Formula  Method  Remark  ω_max(Γ) [cm⁻¹]
NiAs-type titanium monosulfide  DFT-r2SCAN  without LO-TO splitting  347